Compound, System, Theory, Remark, Harmonic frequency ω [cm⁻¹]
α-cristobalite SiO2(101) with 4.9 single silanols per nm², "band of the bend of OH bonded to Si (mixed with the Si-O stretch of OH bonded to Si; the lower in wavenumber of 2 such; one mode per cell) at the reacting site before the step Hf-O-H* + AlMe3 → Hf-O-AlMe2* + CH4 (earlier: HfCl4 binds at O-H and loses Cl as HCl, then H2O replaces the grafted group's Cl with OH, releasing HCl (three times)), 1.6 nm² cell", rev-vdW-DF2, such values missed their lab check in r2SCAN+rVV10, 977